Computed values

## Sr3Ag2Zn4 (C2/m)
r²SCAN results
N(EF): 0.66 per eV per atom